According to r2SCAN, the 90 O atoms in amorphous indium-zinc oxide (1:1 In:Zn) (defect-free, quenched sample 6) (remark: not checked against measurements; a learned potential made the glass) has an rms deviation of per-atom initial-state O 1s shifts from their mean of 0.29 eV, a lowest O 1s core-electron binding energy (CEBE) shift from the site average in the initial-state picture of -0.81 eV and a largest positive deviation of the initial-state O 1s core-electron binding energy (CEBE) from its mean over the atoms of 0.50 eV.